[GGA-PBE] Ca8GeC [Fm-3m, cubic]: ρ = 1.96 g/cm³, E_compound − E_competing phases = 178 meV/atom, cohesive energy per atom = 2.70 eV/atom, DOS(EF) = 1.05 per eV per atom
[r²SCAN+rVV10] Rb3Th2Cl9 [R-3c]: ρ = 4.06 g/cm³, E_compound − E_competing phases = 109 meV/atom, cohesive energy per atom = 4.26 eV/atom